Calculated properties

We ran r²SCAN+rVV10 on the (122) CdGaSbTe surface (space group Pmn2₁, no. 31) and found that its surface energy is 0.50 J/m^2.